Computed values

Y3SiSe2 [Immm]; phonons alone in PBEsol, at 300 K; electron λ_mfp(300 K) 11.6 nm
zinc aluminate (ZnAl₂O₄) [Fd3̄m], temperature: 300; Boltzmann equation in PET-MAD, on a structure that the potential relaxed and DFT didn't; coherence fraction κC/κL at 300 K (MLIP, BTE) 3.44 %; 4-phonon scattering normalised by total scattering for heat-transporting modes at 300 K (phonon Boltzmann equation, MLFF) 2.4 %; phonon MFP at 50% of cumulative κL at 300 K from the Boltzmann transport equation with an MLIP 82.5 nm; lattice thermal conductivity along the a axis at 300 K from the Boltzmann transport equation with a machine learning interatomic potential 25.83 W m⁻¹ K⁻¹; MLIP-BTE κl ∥ b at 300 K 25.83 W m⁻¹ K⁻¹; c-axis lattice thermal conductivity at 300 K from the Boltzmann transport equation with a machine-learned potential 25.83 W m⁻¹ K⁻¹; vs lab value: thermal conductivity = 27.3 W/(m K) (ceramic, 97.0% dense, xenon flash)
zinc-blende cadmium monosulfide, temperature: 300; r²SCAN; κL along the highest-κ direction at 300 K (r2SCAN, BTE) 15.02 W m⁻¹ K⁻¹; isotopically pure average lattice thermal conductivity at 300 K (r2SCAN, BTE) 15.84 W m⁻¹ K⁻¹; Γ_4ph/Γ_total of heat-carrying phonons (r2SCAN, 300 K) 33 %; thermal-conductivity-weighted median phonon mean free path at 300 K from r2SCAN BTE calculations 162.3 nm; lattice thermal conductivity along the a axis at 300 K from the Boltzmann transport equation with r2SCAN 15.02 W m⁻¹ K⁻¹; lattice contribution to the thermal conductivity along b at 300 K (Boltzmann transport, r2SCAN meta-GGA) 15.02 W m⁻¹ K⁻¹; vs lab value: CdS (greenockite, P63mc): thermal conductivity = 14 W/(m K) (in the basal plane)
ordered Ge₂.₅Si₃.₅As [P3m1]; r²SCAN+D4; shear modulus μ 40 GPa; tensile modulus 96 GPa